DFT results

1. B20 RuGe, (001) slab, 4.8 Å slab: LDA work function 4.98 eV
2. Mg3Sc, (111)-cut slab, approximately 8 Å thick, with Pt on the outermost Mg sites: revPBE work function 3.54 eV